First-principles data

We ran PBEsol on Ag4PSbSr (R3m) and found that its density of electronic states g(E) within roughly 0.4 eV on either side of the Fermi level is 0.157 states/eV per atom.
We ran LDA on N-site P (next to 3 Hf and 3 Zr) in CHfN2Zr2 (P3m1) (25% P substitution) and found that its density of electronic states g(E) within roughly 0.4 eV on either side of the Fermi level is 0.290 states/eV per atom.
We ran PBE on Co5Pd2 (R-3m) and found that its density of electronic states g(E) within roughly 0.4 eV on either side of the Fermi level is 1.091 states/eV per atom, its spin polarization ratio near the Fermi energy is -66.35 % and its highest spin magnetic moment among all atomic sites is 1.863 Bohr magnetons.
We ran PBE+D3(BJ) on S7SeTaW3 (P3m1) and found that its density of electronic states g(E) within roughly 0.4 eV on either side of the Fermi level is 0.181 states/eV per atom.